compound; space group; system; functional; remark; closest scandium–nitrogen distance, charge state +3 [angstrom]; scandium displacement from the lattice site in the +3 charge state [angstrom]
Al7BN8; Cm; Sc on the Al site, ordered compound, not a random alloy, Wyckoff site 4b, 4 × N at d_avg = 1.90 Å; r²SCAN; this charge state isn't settled; 2.00; 0.94